First-principles data

| compound | space group | functional | remark | formation enthalpy [eV per atom] |
|---|---|---|---|---|
| SrCaMnSeO6 | I-4, tetragonal | vdW-DF2 | not the ground state | -2.18 |